{"compound": "tetragonal SrCu2Zn4", "space_group": "I4/mmm", "method": "r²SCAN", "first-neighbor distance r(Zn–Zn) [Å]": 2.54, "first-neighbor distance r(Cu–Cu) [Å]": 2.56, "dNN(Sr–Zn) [Å]": 2.91}
{"compound": "trigonal Cs3HgCd2F9", "space_group": "P-3m1", "method": "r²SCAN", "electric field gradient Vzz at Cd [×10²¹ V/m²]": 0.174, "quadrupole asymmetry parameter for cadmium": 0.00}